Pb₅SnS₅Se (Pm), uniaxial [100] strain of +1%
functional: r²SCAN
calculated E_g: 0.32 eV